Experiment gives In0.5Ga0.5As (alloy, F-43m) a thermal conductivity of 0.05 W/(cm K) (polycrystal, lattice part, minimum of the alloy series). When CuAu-type GaInAs2 (temperature: 300) is calculated with Boltzmann equation in r2SCAN+rVV10, the mean lattice thermal conductivity in r2SCAN with dispersion forces at 300 K is 20.5 W/(m K), the lattice thermal conductivity in its worst direction at 300 K by the Boltzmann equation in r2SCAN is 18.62 W/(m K), the ratio of the best direction's lattice thermal conductivity to the worst's at 300 K by the Boltzmann equation in r2SCAN is 1.15, the mean width of the phonons, as a share of their frequency, at 300 K by the Boltzmann equation in r2SCAN is 0.83 % and the share of the lattice thermal conductivity that is tunnelling between modes at 300 K by the Boltzmann equation in r2SCAN is 0.25 %.

When Sc2PdAg (Fm-3m) is calculated with DFT (PBEsol), the volume is 18 Å³/atom.